Simulation summary

| compound | space group | system | functional | remark | equilibrium activation energy for diffusion by the V vacancy mechanism, relative to its most stable site (V-rich limit) [eV] | activation energy for V-vacancy-mediated diffusion at equilibrium under N-rich conditions, referenced to the most stable site [eV] |
|---|---|---|---|---|---|---|
| vanadium nitride (VN) | P-6m2 | solute Os atoms, rich limits set by the pure elements or spontaneous vacancies, ignoring other compounds | optB86b-vdW on r2SCAN geometries | the same calculation in r2SCAN missed its lab check | 7.12 | 4.38 |